Ti/a-HfO2 stack
functional: r²SCAN
remark: a learned potential made the glass
vacuum work function of the electrode cleaved from the insulator: 3.600 eV
work of separation W_sep without relaxation: 4.188 J/m²

cubic ZnSe(110) on a rhombohedral Ga7Te10(01-12) substrate
functional: r²SCAN+rVV10
separation work: 0.31 J/m²
shortest nearest-neighbor distance across the interface: 2.49 Å
potential step due to the interface dipole: -0.25 eV

crystalline Ta3TiN4/a-HfSiO4 stack, with 4.5 O/nm² at the interface
functional: r²SCAN
remark: a learned potential made the glass
vacuum work function of the electrode cleaved from the insulator: 5.600 eV

crystalline MoTiN2/a-HfSiO4 stack
functional: r²SCAN
remark: a learned potential made the glass
vacuum work function of the electrode cleaved from the insulator: 3.097 eV
work of separation W_sep without relaxation: 1.112 J/m²